Formula & Case & Functional & Calculated bandgap energy [eV] & experiment \\
\hline
B2 AgMg & on the lattice of AgCd & LDA & 0.00 & unstrained AgMg (Pm-3m): band gap = 0 eV (metallic, no gap) \\